Simulation summary

one Na atom on free-standing monolayer h-BN with a divacancy | RPBE on r2SCAN+rVV10 geometries (remark: the same calculation in r2SCAN+rVV10 missed its lab check) | binding energy at the most stable site, relative to the free atom (positive = bound) 3.28 eV | energy at the top of the pass-through barrier, relative to the atom far from the sheet -1.12 eV | energy change from an adatom on the pristine sheet to the most stable site -3.30 eV | transition-state energy for passing through the sheet, relative to an adatom on the pristine sheet -1.14 eV
cubic iridium (Ir) [Fm3̄m], Ti–Ti solute pair (both atoms on Ir lattice sites), periodic simulation cell of 108 sites | r2SCAN (remark: this method missed its lab check on indium's pairs in Cu and Ag; the interaction reaches far, so further shells and periodic images may matter) | binding energy Eb in the most energetically favorable arrangement identified (positive values indicate attraction) -0.069 eV